Computed values

According to RPBE-D3//r2SCAN+rVV10, CO on Si(100)-(2×1) with each dimer atom capped by a single F (molecular adsorption, coverage 0.85 nm⁻²) (remark: not checked against measurements; at best metastable, as a reacted form is lower in r2SCAN+rVV10) has an electronic adsorption energy ΔE$_{ads}$, exothermic negative of -0.16 eV. According to rev-vdW-DF2//r2SCAN+rVV10, Si(nPr)(OMe)3 adsorbed on amorphous SiO2 with 4.1 OH per nm² (molecular adsorption, coverage 0.69 nm⁻²) (remark: the same calculation in r2SCAN+rVV10 missed its lab check; one small patch, and a learned potential made the glass; the surface is metastable, as it has a lower form) has an electronic adsorption energy ΔE$_{ads}$, exothermic negative of -1.36 eV.